Calculations on the (10-10) face of Ti-Nb-Ru compound TiNb2Ru3 (space group No. 164) (7.6 Å thick film) with HISS yield a theoretical band gap of 0.00 eV.
With WC, we obtain for BaAg2Zn2 (space group I4/mmm) an E_form of -0.19 eV/atom.